Calculated properties

bare W(110) slab, reaction C6H9* + H2O → BuCCH + OH* at a full inhibitor layer of 1-hexyne (bound by BuCCH → C6H9* + ½ H2; 5.4 per nm²), in-plane cell area 1.48 nm²; r2SCAN+rVV10; H-C distance at the transition state (a bond that the reaction forms): 1.51 Å; O-H distance at the transition state (a bond that the reaction breaks): 1.20 Å; lower bound on the transition state's imaginary frequency: 1376 cm-1